crystal	system	functional	remark	ΔEB(Ga 1s, initial state) with respect to the pristine-film Ga average [eV]	initial-state Ga 1s core-level binding energy shift relative to the same atom in the defect-free structure [eV]
non-crystalline Ga-Zn oxide of metal composition Ga:Zn = 1:1	Ga atom (bonded to 5 O; 3.98 Å from the defect) at an O vacancy (charge 0; the missing O was bonded to 2 Ga and 1 Zn; nearest metals Ga at 1.2 Å, Ga at 1.6 Å, Zn at 2.1 Å, Zn at 2.8 Å and Ga at 3.2 Å)	r²SCAN	not checked against measurements; a learned potential made the glass; with the core hole its sign may differ	-0.09	0.00
non-crystalline In-Ga oxide of metal composition In:Ga = 1:5	Ga atom (bonded to 4 O; 3.76 Å from the defect) at an O vacancy holding two H (charge +2; as one H on metal and a hydroxyl; the missing O was bonded to 3 Ga; nearest metals Ga at 1.9 Å, Ga at 1.9 Å, Ga at 3.1 Å, Ga at 3.8 Å and Ga at 3.9 Å)	r²SCAN	not checked against measurements; a learned potential made the glass; without the cell's charged background, about 0.2 eV higher per unit of positive charge; with the core hole its sign may differ	0.60	0.04
amorphous Ga-Zn oxide (Ga:Zn = 5:1)	Ga atom (bonded to 5 O; 3.89 Å from the defect) at an O vacancy (charge 0; the missing O was bonded to 2 Ga and 1 Zn; nearest metals Ga at 1.6 Å, Ga at 1.7 Å, Zn at 2.6 Å, Ga at 3.0 Å and Ga at 3.3 Å)	r²SCAN	not checked against measurements; a learned potential made the glass; with the core hole its sign may differ	0.11	-0.04
amorphous Ga-Zn oxide (Ga:Zn = 2:1)	Ga atom (bonded to 4 O; 3.12 Å from the defect) at an O vacancy with one H 2.3 Å away (charge -1; as H on metal; the missing O was bonded to 2 Ga and 1 Zn; the metals nearest to the vacant site are Zn at 1.2 Å, Ga at 1.7 Å, Ga at 2.5 Å, Ga at 3.0 Å and Ga at 3.1 Å)	r²SCAN	not checked against measurements; a learned potential made the glass; metals trap two of the electrons; without the cell's charged background, about 0.2 eV higher per unit of positive charge; with the core hole its sign may differ	0.23	0.03
amorphous In-Ga-Zn oxide (In:Ga:Zn = 2:3:1)	Ga atom (bonded to 4 O; 3.37 Å from the defect) at interstitial H (charge -1; as a hydroxyl; nearest metals Zn at 2.4 Å, Zn at 2.5 Å, In at 2.6 Å, Ga at 2.9 Å and Ga at 3.3 Å)	r²SCAN	not checked against measurements; a learned potential made the glass; metals trap two of the electrons, and in HSE06 such forms are almost never as stable as charge +1; includes a lasting rearrangement of the glass; without the cell's charged background, about 0.2 eV higher per unit of positive charge; with the core hole its sign may differ	0.37	-0.04